{"compound": "Sn6Te5", "space_group": "C2/m, monoclinic", "method": "r2SCAN+rVV10", "volumetric mass density [g/cm³]": 6.57, "energy relative to competing phases [meV per atom]": 139, "atomization energy per atom [eV/atom]": 3.15, "density of states at the Fermi energy [per eV per atom]": 0.37}
{"compound": "MgIn2SnAs4", "space_group": "I-42m, tetragonal", "method": "r2SCAN+rVV10", "volumetric mass density [g/cm³]": 5.03, "energy relative to competing phases [meV per atom]": 0, "atomization energy per atom [eV/atom]": 3.23}